Task: estimate the RPBE//rev-vdW-DF2 result for HI adsorbed on Si-terminated NiSi<sub>2</sub>(111) precovered with 6.9 I per nm² (1.15 nm² cell) (remark: the same calculation in rev-vdW-DF2 missed its lab check on clean surfaces; an adsorbed state may be short-lived).
Answer: E<sub>ads</sub> (negative if bound) 0.20 eV

Q: What does PBEsol on r²SCAN geometries give for Mo interstitial migration in Ta<sub>2</sub>N (P-31m, No. 162) (remark: not checked against measurements)?
A: The E<sub>m</sub> in the (001) plane is 1.89 eV and the migration barrier in all three dimensions is 2.09 eV.

Task: estimate the RPBE on r²SCAN geometries result for vacancy-assisted Ca migration in MoSi<sub>2</sub> (I4/mmm, No. 139) (on Si's site, paired with a vacancy of Si) (remark: not checked against measurements; activation energies built on it missed their lab check).
Answer: E<sub>m</sub> in the (001) plane 1.23 eV, upper limit on the migration energy for diffusion in all three dimensions 2.06 eV and highest saddle-point energy for solute jumps, relative to the most stable solute–vacancy pair 0.30 eV

Task: estimate the HSE06 on r²SCAN geometries result for an O atom (bonded to 2 In and 1 Ga; 3.56 Å from the defect) at an O vacancy holding one H (charge -1; as H on metal; the missing O was bonded to 1 In and 3 Zn; nearest metals Zn at 1.7 Å, Zn at 1.9 Å, In at 2.0 Å, Zn at 2.1 Å and Zn at 3.3 Å) in amorphous In-Ga-Zn oxide (In:Ga:Zn = 3:1:2) (remark: such values missed their lab check; a learned potential made the glass; it may ionize in a larger cell; metals trap two of the electrons, and in HSE06 such forms are almost never as stable as charge +1).
Answer: ¹⁷O NMR quadrupolar coupling parameter C_Q 5.29 MHz

Task: estimate the rev-vdW-DF2 result for the elementary step HCHO* → CH<sub>2</sub>* + O* on N(CH<sub>3</sub>)<sub>2</sub>-covered Mo(110) with 4.5 preadsorbed N(CH<sub>3</sub>)<sub>2</sub> per nm² (1.12 nm² cell) (remark: this method missed its lab check on clean surfaces' barriers; the layer rearranges into a higher form than its reference, and a lower one may exist).
Answer: forward barrier E<sub>a</sub>,fwd, referenced to the adsorbed reactant 0.72 eV, E<sub>a</sub> of the reverse step, with the products adsorbed apart as the reference 2.38 eV and ΔE<sub>TS</sub> relative to the clean surface (gas-phase reference for both) 0.83 eV

Q: What does HSE06 give for Si on Al's site next to interstitial N in wurtzite AlN (P63mc) (charge +1, spin 1/2, about Cs symmetry, nucleus: Al with 4 N at 1.86 to 1.88 Å, 2.9 Å from the atom with the most spin) (remark: the isotropic part lacks core polarization)?
A: The smallest-magnitude principal value of the ²⁷Al hyperfine tensor is -12.0 MHz, the principal ²⁷Al hyperfine coupling of second-largest magnitude is -13.4 MHz and the principal ²⁷Al hyperfine coupling of largest magnitude is -13.6 MHz.

Task: estimate the DD-r²SCAN result for a N<sub>O</sub>-N<sub>O</sub> pair in cubic Y<sub>2</sub>O<sub>3</sub> (Ia-3, No. 206) (in its lowest form at each charge) (remark: the supercell may bias an open shell's anisotropy; not checked against measurements).
Answer: lowest principal value of the force dipole tensor at defect charge q = +2, Fermi level at the top of the valence band (positive when it dilates the crystal) 0.6 eV, P<sub>2</sub> (principal elastic dipole components ordered P<sub>1</sub> ≤ P<sub>2</sub> ≤ P<sub>3</sub>, positive = expansive), q = +2, E<sub>F</sub> = E<sub>VBM</sub> 6.8 eV and largest principal value of the elastic dipole tensor in charge state +2 with the Fermi level at the VBM (positive for lattice expansion) 11.8 eV

Q: What does TASK on r²SCAN geometries give for R3m InGaZnO<sub>4</sub> with W substituted for 6.25% of the Zn atoms (7.7×10²⁰ cm⁻³) (crystal with Ga and Zn in separate layers, periodic array of neutral dopants, at the undoped r2SCAN lattice, site symmetry 3m, no spin-orbit coupling) (remark: not checked against measurements)?
A: The Fermi level referenced to the CBM in the charged, jellium-compensated undoped cell with as many conduction electrons is 1.341 eV.

Task: estimate the DD-r²SCAN result for a N<sub>P</sub>-Si<sub>Ga</sub> pair in GaP (in its lowest form at each charge) (remark: not checked against measurements).
Answer: defect relaxation volume for q = 0 -23.6 Å³, rate of change of formation energy with (001) in-plane biaxial tensile strain at charge 0 153 meV/%, strain derivative of the defect formation energy for uniaxial stress along [110] (tensile strain positive), charge state 0, minimum over defect orientations 75 meV/% and maximum ∂E<sub>form</sub>/∂ε over orientations, uniaxial tension along [110] with lateral relaxation, charge state 0 76 meV/%

Q: What does LC-ωPBE-D3(BJ)/SMD//B3LYP-D4 give for the aqueous cleavage of the Si-O bond of the silicon oxynitride cluster model Si(NH<sub>2</sub>)<sub>3</sub>-OSiH<sub>3</sub> by HF<sub>2</sub>⁻ with NH<sub>4</sub>⁺ (3 further explicit waters, etchant at 1 mol/L, its parts already together, associative path) (remark: this method missed its lab check)?
A: The reactant-complex free energy at 25 °C, referenced to the free reactants is 15.1 kJ/mol, the Gibbs free energy of the first transition state (Si-F bond formation) relative to the separated reactants at 25 °C is 18.6 kJ/mol, the Gibbs free energy of the first intermediate (adduct) relative to the separated reactants at 25 °C is -37.5 kJ/mol, the Gibbs free energy change from the isolated reactants to the second transition state (hydrogen transfer) at 25 °C is -24.0 kJ/mol, the relative Gibbs energy of the adduct INT2 (25 °C, separated reactants as zero) is -26.9 kJ/mol and the free energy of the third transition state (Si–O bond forming, hydrogen transfer) with respect to the isolated reactants at 25 °C is 9.3 kJ/mol.

Q: What does r²SCAN+rVV10 give for a slab model of the orthorhombic Pca21 ZrO<sub>2</sub> (001) surface (free-standing, 6 cation layers) (polar axis c, with 1 × (O²⁻ added on the positive face and O²⁻ taken off on the negative face) per 27 Å² cell, faces named by its polarization as cut) (remark: not checked against measurements; the film left that phase as it relaxed, and what it became depends on the search)?
A: The excess normal force per unit width per face along the 5.06 Å cell edge (positive in tension) is 0.82 N/m, the excess in-plane normal force per unit width per face perpendicular to the 5.06 Å cell edge (positive in tension) is 4.56 N/m and the absolute off-diagonal in-plane component of the excess stress tensor per face, with one axis along the 5.06 Å cell edge is 5.12 N/m.

Task: estimate the ωB97M-V//ωB97X-D3(BJ) result for the gas-phase protolysis RuClF4 + HCl → RuCl2F3 + HF.
Answer: Eckart tunneling correction factor for the highest transition state at 100 °C 1, Eckart tunneling correction factor for the highest transition state at 200 °C 1, Eckart tunneling correction factor for the highest transition state at 300 °C 1 and Eckart tunneling correction factor for the highest transition state at 400 °C 1

Q: What does r²SCAN-D4//ωB97X-D3(BJ) give for the gas-phase dissociation Mn(CF3)(CO)5 → Mn(CF3)(CO)4 + CO (remark: not checked against measurements)?
A: The bond dissociation energy (BDE) at 0 K is 1.67 eV.

Task: estimate the optB86b-vdW on r²SCAN geometries result for Mn on Mo's site in Mo3Si (Pm-3n) (rich limits set by the pure elements or spontaneous vacancies, ignoring other compounds) (remark: not checked against measurements).
Answer: defect formation energy of dissolved Mn, Mo-rich chemical potentials, bulk Mn reference 0.50 eV and defect formation energy of dissolved Mn, Si-rich chemical potentials, bulk Mn reference 0.09 eV

Task: estimate the rev-vdW-DF2 result for an antiparallel bilayer of MgCl2 on PtSe2 in AbC AcB stacking (sites lettered from the bottom, anions in capitals, strained to a common lattice) (remark: not checked against measurements; sensitive to the choice of valence shells).
Answer: interlayer spacing d (between the facing atomic planes) 3.156 angstrom

Task: estimate the r²SCAN-D4//ωB97X-D3(BJ) result for the gas-phase ligand exchange Ir(cod)Cp + Al(CH3)3 → Ir(CH3)(cod) + Al(CH3)2Cp (cod: 1,5-cyclooctadiene) (remark: not checked against measurements; the saddle lies below the separated products; part of the path wasn't followed, so the barrier may be higher).
Answer: enthalpy barrier at 298 K with respect to the free reactants on the singlet potential energy surface 20.5 kJ/mol

Q: What does HSE06 (relaxed in HSE06) give for substitutional F on the O site in amorphous Ga-Zn-O (Ga:Zn = 5:1) (at an O site originally bonded to Ga at 1.83 Å, Ga at 1.86 Å, Ga at 1.93 Å) (remark: a learned potential made the glass; not checked against measurements; one site in one model)?
A: The Fermi level, counted upwards from the conduction band minimum, at which the ion takes two electrons and parts into a neutral O vacancy and a distant ion (charge +1) is -0.11 eV.

Task: estimate the harmonic transition-state theory on optB88-vdW//rev-vdW-DF2 result for adsorbed HCl splitting into Cl* and H* on the Ni/Si-terminated NiSi (111) facet precovered with 6.9 Cl per nm² (1.16 nm² cell) (remark: the same calculation in rev-vdW-DF2 missed its lab check on clean surfaces' barriers).
Answer: log10(k<sub>f</sub>/s⁻¹) at 200 °C 5.4, log10(k<sub>f</sub>/s⁻¹) at 300 °C 6.5, log10(k<sub>f</sub>/s⁻¹) at 400 °C 7.4 and log10 of the probability of reaction per impinging gas molecule at 300 °C, provided the layer does not block it -5.0

Q: What does r²SCAN give for an extra Sn atom in H-free amorphous silicon oxycarbide with 9% C (charge 0, mean over cells' lowest sites) (remark: this method missed its lab check; the glass is a bond-switching model)?
A: The minimum interatomic distance to Sn is 2.01 angstrom.

Task: estimate the r²SCAN+rVV10 result for layered hexagonal phase of AlN containing indium at 16.7% and yttrium at 16.7% of the cation sites, constrained to stay flat (stress-free, one quasi-random Al32In8Y8N48 cell).
Answer: effective coordination number of Al 4.1, d<sub>mean</sub>(Al), bond length 1.963 angstrom, effective coordination number of In 4.6, d<sub>mean</sub>(In), bond length 2.175 angstrom, effective coordination number of Y 4.7 and d<sub>mean</sub>(Y), bond length 2.236 angstrom

Q: What does r²SCAN give for a Zn atom (with a share of the trapped electrons; neighbours O at 2.01, 2.04 and 2.05 Å; nearest metal Ga at 2.46 Å; 1.75 Å from the defect) at an O vacancy holding one H (charge -1; as H on metal; the missing O was bonded to 1 Ga and 3 Zn; nearest metals Ga at 1.6 Å, Zn at 1.7 Å, Zn at 2.1 Å, Zn at 2.2 Å and Zn at 3.0 Å) in amorphous Ga-Zn oxide (Ga:Zn = 1:5) (remark: not checked against measurements; a learned potential made the glass; it may ionize in a larger cell; metals trap two of the electrons, and in HSE06 such forms are almost never as stable as charge +1; without the cell's charged background, about 0.2 eV higher per unit of positive charge; with the core hole its sign may differ)?
A: The initial-state zinc 1s core-electron binding energy minus its mean value in the film without defects is 0.29 eV and the Zn 1s BE shift (initial state only, same atom, defective minus pristine) is 0.31 eV.

Task: estimate the r²SCAN molecular dynamics result for one impact of a neutral 50 eV Ar atom on trimethylsilylated α-cristobalite SiO<sub>2</sub>(101) (2.4 OSiMe3/nm², 2.4 OH/nm²) (incident along the normal, on a line that passes 1.79 Å from H 0.4 Å above the top and 1.19 Å from H 0.1 Å below the top, slab at 0 K, depths below the host's highest atom, negative above it) (remark: one trajectory, not a mean).
Answer: E<sub>kin</sub> of the projectile at 0.8 fs 50.02 eV, E<sub>kin</sub> of the projectile at 5 fs 49.91 eV, E<sub>kin</sub> of the projectile at 9.2 fs 49.36 eV, E<sub>kin</sub> of the projectile at 13.4 fs 47.77 eV, E<sub>kin</sub> of the projectile at 17.7 fs 45.53 eV and E<sub>kin</sub> of the projectile at 22 fs 44.44 eV

Q: What does PBEsol at r²SCAN's lattice give for interstitial H next to interstitial O in HfO2 (Pca21) (charge -1, at a 3-fold site of O, C1 symmetry, local vibrational mode: the 2nd highest of 3, a bend or wag of H across its bond to O)?
A: The harmonic wavenumber is 1114 cm⁻¹.

Q: What does transition-state theory on rev-vdW-DF2//r²SCAN+rVV10 give for the reaction F* + H* → HF(g) (recombinative desorption) at the two atoms of one dimer (Si-F and Si-H) on otherwise saturated Cl/Si(001)-(2×1) surface (2.36 nm² cell) (remark: r2SCAN+rVV10 missed its lab check on barriers; the products lie above the transition state; the saddle may be that of another motion)?
A: The log₁₀(k/s⁻¹) for barrier crossing at 400 °C is -5.3, the log₁₀(k/s⁻¹) for barrier crossing at 600 °C is -0.8, the log₁₀(k/s⁻¹) for barrier crossing at 800 °C is 2.1 and the log₁₀(k/s⁻¹) for barrier crossing at 1000 °C is 4.0.